Computed values

SevenNet-0 (machine-learned potential) run on sodium hexafluorostannate(IV) (Na2SnF6) in P-31m, neutral antisite tin on the sodium sublattice (SnNa), 27 atoms per supercell, pure elements as reference finished: defect formation enthalpy ΔHf = 2.9 eV